We ran RPBE on Al4 cluster on Cu(111) (lowest total energy among the structures sampled, no cluster-surface reaction) (remark: the same calculation in r2SCAN+rVV10 missed its lab check; a larger cell may hold a lower, longer shape) and found that its energy released per atom when isolated adatoms aggregate into the cluster (positive if exothermic) is 0.34 eV, its energy to remove one atom from the cluster as an isolated adatom is 0.55 eV, its energy per metal atom referenced to the bulk phase of the metal is 0.18 eV, its E<sub>bind</sub> per atom, free-atom reference (positive = stable) is 2.97 eV and its reaction energy for dissociation into adsorbed fragments of 2 and 2 atoms is 0.70 eV. When wurtzite GaN with Sc on 50% of the cation sites ((0001) film at -2% biaxial strain, one quasi-random Ga24Sc24N48 cell, uniform polarization reversal through the layered hexagonal structure) is calculated with GGA-PBEsol (remark: not checked against measurements), the polarization reversal barrier is 275.3 meV per formula unit and the energy of the polarization-reversed state with respect to the starting state, for a fixed dopant arrangement is 0.8 meV per formula unit. We ran r2SCAN-D4/SMD//B3LYP-D4 on the bond-cleaving attack of HF, accompanied by AcOH, on the Si–N bond of the Si3N4 cluster model Si(NHSiH<sub>3</sub>)<sub>2</sub>(OH)-NHSiH<sub>3</sub> in water (extra explicit H2O: 3, etchant: 1 mol/L, preassociated, mechanism: associative) (remark: this method missed its lab check; the change with temperature is unreliable; ωB97M-V's Si-N barriers are far below those from measured etch rates) and found that its log10(k<sub>Eyring</sub>/s⁻¹) per bond at 80 °C with 1 mol/L pre-associated etchant is 6.4. When an In atom (bonded to 4 Mo of the surface) of reacted InCl3 (split into In (on Mo) and 3 × Cl (on Mo)) on bare Mo(110) (coverage 0.89 per nm²) is calculated with PBEsol ΔSCF on r2SCAN+rVV10 geometries (remark: not checked against measurements; other products may be lower), the In 3d5/2 binding energy shift relative to In bonded to 3 Cl in gas-phase InCl<sub>3</sub>, with the work function of the adsorbate-free surface added is -5.08 eV. We ran HSE06 on r2SCAN geometries on carbon [Fd-3m] (stretched along [111], otherwise unconstrained) (remark: the same calculation in r2SCAN missed its lab check) and found that its ideal tensile strength estimated at the r2SCAN peak strain is 97.3 GPa. We ran r2SCAN+SOC on MnP-type IrSi [Pnma] (remark: not checked against measurements; the phonons aren't converged; the lattice has imaginary phonons at 295 K in one or more functionals) and found that its resistivity–mean free path product for transport along a, constant-λ approximation is 66.3 ×10⁻¹⁶ Ω m², its b-axis ρ₀λ figure of merit in the constant-mean-free-path approximation is 8.35 ×10⁻¹⁶ Ω m², its ρλ along the c axis at constant λ is 26.3 ×10⁻¹⁶ Ω m² and its (ρ₀λ)_avg, average over transport directions, constant mean free path is 17.4 ×10⁻¹⁶ Ω m². When the gas-phase dissociative ionization e⁻ + SiH3(NMe2) → SiH3⁺ + NMe2 + 2 e⁻ is calculated with PBE0-D3(BJ)//ωB97X-D3(BJ) (remark: not checked against measurements), the E<sub>th</sub> (thermochemical, 0 K) is 11.82 eV. When gaseous Cu(hfac)2(OMe2) (hfac: hexafluoroacetylacetonato) is calculated with PBE0-D3(BJ), the electric dipole moment is 2.60 D, the E(HOMO) is -7.84 eV, the calculated HOMO-LUMO energy gap is 4.81 eV, the vibrational zero-point energy is 569.3 kJ mol⁻¹, the standard entropy S° at 298 K is 834 J/(mol K) and the strongest IR band position (harmonic) is 1239 cm-1. We ran HSE on substitutional Sb at a Si dangling-bond site back-bonded to three N atoms near the SiO<sub>2</sub>/Si<sub>3</sub>N<sub>4</sub> interface (2.0 Å deep in a-Si<sub>3</sub>N<sub>4</sub>, measured from interface 1) (remark: one site in one model; a metastable level; the defect moves or rebonds away from this site; this method missed its lab check) and found that its ε(-1/-2) − E<sub>VBM</sub>, a-Si<sub>3</sub>N<sub>4</sub> is 2.99 eV. We ran HSE06-D3//r2SCAN+rVV10 on SiCl<sub>4</sub>-adsorbed hydroxylated wurtzite ZnO(0001) slab with 5.6 bridging OH/nm² (coverage 0.92 per nm², reacted: split into SiCl3 (on O) and Cl (on Zn), 1 Si-Cl bond opened) (remark: not checked against measurements; the slab has an unscreened polarization field; other products may be lower) and found that its energy of reactive adsorption from the gas phase, negative for exothermic adsorption is -3.79 eV. When a Si dangling bond (backed by three O) with added H near the interface of SiO2 on Si(001) (model 4) (3.8 Å deep in a-SiO<sub>2</sub>, measured from interface 1) is calculated with HISS (remark: one site in one model; shallow levels aren't counted; a lower structure may be missing), the thermodynamically stable charge state across the entire band gap of Si is 0.00 e. We ran r2SCAN with semicore states on an O atom (bonded to 1 In, 1 Ga and 2 Zn at 1.86 to 2.35 Å) in amorphous indium gallium zinc oxide with an atomic ratio of In:Ga:Zn = 1:3:6 (defect-free, melt-quenched sample 1) (remark: such values missed their lab check; a learned potential made the glass) and found that its oxygen-17 quadrupolar coupling C_Q is -2.88 MHz. We ran ωB97M-V/SMD//B3LYP-D4 with 12 explicit outer waters on the [Zr(C<sub>4</sub>H<sub>4</sub>O<sub>6</sub>)(H<sub>2</sub>O)<sub>6</sub>]²⁺ complex in water (square antiprismatic, singlet, ligand bound by 1 alcohol O and 1 carboxyl O, protonated at alcohol O and carboxyl O; ligand, in any protonation state: L-tartrate) and found that its sum of IAO charges on the outer-shell water molecules is 0.72 e. We ran CCSD(T)//ωB97X-D3(BJ) on HfCl<sub>4</sub> + SiH<sub>2</sub> → Hf(SiH<sub>2</sub>Cl)Cl<sub>3</sub> (insertion, gas phase) (remark: the same calculation in ωB97M-V missed its lab check on transition metals' reaction enthalpies; the bond is only partly broken in the product) and found that its ΔH<sub>rxn</sub> at 298 K is -119.1 kJ mol⁻¹. We ran LAK + Boltzmann transport with a constant mean free path on Ta<sub>5</sub>Ge<sub>3</sub>B [P6<sub>3</sub>/mcm] (relaxed using the r2SCAN functional) (remark: the same calculation in r2SCAN missed its lab check) and found that its apparent carrier concentration from the magnitude of the mean Hall coefficient at 295 K is 8.98 ×10²² cm⁻³ and its carrier Hall mobility normalised to a mean free path of 1 nm at 295 K is 0.426 cm²/(V s). When the aqueous half-reaction [MoOF(OH)3]⁻ + H2O + e⁻ ⇌ [MoF(OH)5]²⁻ is calculated with r2SCAN-D4/SMD//B3LYP-D4 with no outer waters and a literature proton hydration energy (remark: the same calculation in ωB97M-V/SMD missed its lab check; the method's mean absolute error on like measurements is 0.26 V), the standard half-cell reduction potential versus SHE is -1.79 V.